## amorphous gallium zinc oxide with an atomic Ga:Zn ratio of 5:1, Ga atom (bonded to 5 O; to 6 O without the defect; 3.89 Å from the defect) at an O vacancy (charge +2; the missing O was bonded to 3 Ga; nearest metals Ga at 1.7 Å, Ga at 2.4 Å, Ga at 2.7 Å, Ga at 2.9 Å and Ga at 3.2 Å)
r²SCAN results
remark: such values missed their lab check; a learned potential made the glass
quadrupole coupling C_Q of ⁷¹Ga: -19.8 MHz
field-gradient asymmetry η: 0.55

## amorphous In-Ga-Zn oxide (In:Ga:Zn = 1:4:1), Ga atom (with a share of the trapped electrons; neighbours O at 1.89, 1.91 and 1.98 Å; nearest metal Ga at 2.52 Å; 1.63 Å from the defect) at an O vacancy (charge 0; the missing O was bonded to 2 Ga and 1 Zn; nearest metals Ga at 1.5 Å, Ga at 1.6 Å, Zn at 2.7 Å, Ga at 3.0 Å and Ga at 3.5 Å)
r²SCAN results
remark: such values missed their lab check; a learned potential made the glass
quadrupole coupling C_Q of ⁷¹Ga: -24.1 MHz
field-gradient asymmetry η: 0.61